First-principles data

| formula | space group | case | functional | result |
|---|---|---|---|---|
| SrAlSiN3 | P2_1 | C substitutional on N (next to 1 Al and 2 Si), substitution level 1/24 | HSE | calculated largest spacing between adjacent energy levels near the Fermi level 2.729 eV; calculated occupied-unoccupied gap 1.753 eV; net spin magnetic moment per cell 1 Bohr magnetons; highest spin moment of any atom 0.338 Bohr magnetons |
| Cd2BiAsO6 | Cmc21 | neutral Bi-on-Cd antisite, 40-atom cell | HSE | calculated largest spacing between adjacent energy levels near the Fermi level 3.717 eV; calculated occupied-unoccupied gap 0.000 eV |
| MgAl2O4 | Cmcm | Te substituting for Mg, 1 in 6 | HSE | calculated largest spacing between adjacent energy levels near the Fermi level 3.326 eV; calculated occupied-unoccupied gap 3.326 eV |
| Cd3ZnS2Se2 | Amm2 | - | HSE | calculated largest spacing between adjacent energy levels near the Fermi level 0.929 eV; calculated occupied-unoccupied gap 0.929 eV |